{"compound": "MgLaGe2", "space_group": "P4/mmm", "system": "on the lattice of MgLaSn2", "method": "SCAN", "electronic density of states near the Fermi level (within about 0.2 eV) [states/eV per atom]": 0.520, "mean magnitude of the group velocity on the Fermi surface [10⁵ m/s]": 7.130}
{"compound": "PdPtSb2", "space_group": "#164", "method": "GGA-PBEsol", "electronic density of states near the Fermi level (within about 0.2 eV) [states/eV per atom]": 0.487, "Drude plasma energy ħω_p averaged over directions [eV]": 6.445, "in-plane Drude plasma frequency [eV]": 6.676, "intraband plasma energy for polarisation parallel to the c axis [eV]": 5.958, "ρ0λ averaged over transport directions [10⁻¹⁶ Ω m²]": 10.11, "ρλ figure of merit for basal-plane transport [10⁻¹⁶ Ω m²]": 9.551}
{"compound": "MgNi2Al", "space_group": "P4/mmm", "system": "on the lattice of MgPt2Al", "method": "r2SCAN+rVV10", "electronic density of states near the Fermi level (within about 0.2 eV) [states/eV per atom]": 0.538, "mean magnitude of the group velocity on the Fermi surface [10⁵ m/s]": 4.448, "Drude plasma energy ħω_p averaged over directions [eV]": 5.344, "in-plane Drude plasma frequency [eV]": 5.094, "intraband plasma energy for polarisation parallel to the c axis [eV]": 5.812, "ρ0λ averaged over transport directions [10⁻¹⁶ Ω m²]": 10.23}
{"compound": "Ta3W4Ru", "space_group": "#25", "method": "HSEsol", "electronic density of states near the Fermi level (within about 0.2 eV) [states/eV per atom]": 0.571}
{"compound": "Ti4Pt", "space_group": "#166", "method": "r²SCAN", "electronic density of states near the Fermi level (within about 0.2 eV) [states/eV per atom]": 1.237}
{"compound": "La2Ni3Sn", "space_group": "#187", "method": "r²SCAN", "electronic density of states near the Fermi level (within about 0.2 eV) [states/eV per atom]": 0.752, "Drude plasma energy ħω_p averaged over directions [eV]": 3.184, "in-plane Drude plasma frequency [eV]": 3.524, "intraband plasma energy for polarisation parallel to the c axis [eV]": 2.361, "ρ0λ averaged over transport directions [10⁻¹⁶ Ω m²]": 18.18, "ρλ figure of merit for basal-plane transport [10⁻¹⁶ Ω m²]": 14.92}
{"compound": "MgLa2Y", "space_group": "#99", "system": "-0.8% biaxial strain in the (001) plane", "method": "SOGGA", "electronic density of states near the Fermi level (within about 0.2 eV) [states/eV per atom]": 1.226, "mean magnitude of the group velocity on the Fermi surface [10⁵ m/s]": 2.879, "E(ε) − E(0) [meV atom⁻¹]": 0.278, "average in-plane stress (tensile positive) [GPa]": -0.217}
{"compound": "Zr3B4", "space_group": "#71", "system": "on the lattice of Ti3B4", "method": "GGA-PBEsol", "electronic density of states near the Fermi level (within about 0.2 eV) [states/eV per atom]": 0.402}
{"compound": "TaTiW2", "space_group": "#225", "method": "optB88-vdW", "electronic density of states near the Fermi level (within about 0.2 eV) [states/eV per atom]": 1.205, "mean magnitude of the group velocity on the Fermi surface [10⁵ m/s]": 5.183, "Voigt–Reuss–Hill shear modulus [GPa]": 58.77, "E_VRH [GPa]": 162.0, "elastic stiffness coefficient c11 [GPa]": 296.8, "elastic stiffness coefficient c12 [GPa]": 183.4}
{"compound": "HfTaW2Mo4", "space_group": "#123", "method": "GGA-PBEsol", "electronic density of states near the Fermi level (within about 0.2 eV) [states/eV per atom]": 0.567, "Voigt–Reuss–Hill shear modulus [GPa]": 108.3, "E_VRH [GPa]": 284.6, "elastic stiffness coefficient c11 [GPa]": 390.8, "elastic stiffness coefficient c12 [GPa]": 210.9, "elastic stiffness coefficient c13 [GPa]": 164.5}
{"compound": "MgLaPd2Ge2", "space_group": "#164", "method": "r²SCAN", "electronic density of states near the Fermi level (within about 0.2 eV) [states/eV per atom]": 0.508, "Drude plasma energy ħω_p averaged over directions [eV]": 5.015, "in-plane Drude plasma frequency [eV]": 5.384, "intraband plasma energy for polarisation parallel to the c axis [eV]": 4.181, "ρ0λ averaged over transport directions [10⁻¹⁶ Ω m²]": 12.46, "ρλ figure of merit for basal-plane transport [10⁻¹⁶ Ω m²]": 10.85}
{"compound": "Si4GeC3", "space_group": "P-43m", "system": "-0.8% biaxial strain in the (001) plane", "method": "optB88-vdW", "electronic density of states near the Fermi level (within about 0.2 eV) [states/eV per atom]": 0.111, "E(ε) − E(0) [meV atom⁻¹]": 1.634, "average in-plane stress (tensile positive) [GPa]": -2.512}
{"compound": "Ca2Rh3Zn", "space_group": "#166", "method": "rVV10", "electronic density of states near the Fermi level (within about 0.2 eV) [states/eV per atom]": 0.918}
{"compound": "Hf2ZrTaSi2", "space_group": "#42", "method": "r2SCAN+SOC", "electronic density of states near the Fermi level (within about 0.2 eV) [states/eV per atom]": 0.400}
{"compound": "TaW2Ru", "space_group": "#216", "method": "GGA-PBEsol", "electronic density of states near the Fermi level (within about 0.2 eV) [states/eV per atom]": 0.743, "Voigt–Reuss–Hill shear modulus [GPa]": 123.5, "E_VRH [GPa]": 325.3, "elastic stiffness coefficient c11 [GPa]": 456.6, "elastic stiffness coefficient c12 [GPa]": 216.2, "elastic stiffness coefficient c44 [GPa]": 125.8}
{"compound": "HfTa2CN2", "space_group": "Immm", "method": "r²SCAN", "electronic density of states near the Fermi level (within about 0.2 eV) [states/eV per atom]": 0.281, "Drude plasma energy ħω_p averaged over directions [eV]": 6.401, "ρ0λ averaged over transport directions [10⁻¹⁶ Ω m²]": 10.22}